DFT results

formula; symmetry; method; unscreened free-carrier plasma energy ħω_p [eV]; lowest unscreened intraband plasma energy over electric-field directions [eV]; energy of the lowest plasmon mode [eV]; quasi-static Q_LSPR (−ε1/ε2) at 633 nm; percentage of solar radiation absorbed by an opaque slab [%]; visible transmittance T_vis at a film thickness of 10 nm [%]
tetragonal AuNiMg₂; P4/mmm; r2SCAN meta-GGA; 6.15; 5.95; 9.93; 0.67; 25; 24